We ran r2SCAN on interstitial carbon close to the interface of SiO2 with the (1-100) face of 4H-SiC (1.0 Å into amorphous SiO2 from interface 1, bonded to 1 C + 1 O at charge +2 and to 1 O at charge -2) (remark: one site in one model; includes a wider rearrangement of the stack; its rebonding leaves an atom further out short of a bond; the same calculation in HSE06 missed its lab check) and found that its +1/0 trap level above the valence band edge of 4H-SiC is 1.15 eV and its 0/-1 trap level above the valence band edge of 4H-SiC is 2.33 eV.